Computed values

SrMgSe2 (R-3m), -0.75% biaxial strain in the (0001) plane
functional: DFT (PBEsol)
a: 4.094 Å
lattice parameter c: 20.28 Å
density ρ: 4.567 g/cc
mean distance to the closest neighbouring atom: 2.847 Å
minimum first-shell distance around Sr: 3.041 Å
d_max from Sr to its first coordination shell: 3.041 Å

Al8C3Si3 (Cm)
functional: DFT (PBEsol)
a: 19.16 Å
b-axis length: 3.479 Å
lattice parameter c: 6.250 Å
density ρ: 2.683 g/cc
mean distance to the closest neighbouring atom: 2.112 Å
lattice angle β of the conventional cell: 92.86 °